Simulation summary

At the r²SCAN level, Ce4Ni15Al5 (Cmmm) shows a density of 7.65 g/cm³, an energy above competing phases of 22 meV/atom, a cohesive energy of 4.79 eV/atom and a states at Fermi level of 1.05 per eV per atom. According to r2SCAN+rVV10, Cu3PtTe2I3 (No. 164) has a density of 7.01 g/cm³, an energy above competing phases of 1 meV/atom and a cohesive energy of 3.37 eV/atom. According to r2SCAN+U, iron molybdenum oxide (Fe3Mo2O10) (No. 2) has a density of 4.24 g/cm³ and an energy above competing phases of 55 meV/atom. At the GGA-PBE level, calcium yttrium selenide (CaY2Se4) (No. 227) shows a density of 4.08 g/cm³, an energy above competing phases of 48 meV/atom and a cohesive energy of 4.87 eV/atom. Experimentally, CaY2Se4 (Yb3Se4 type) has a density of 4.47 g/cm³ (X-ray).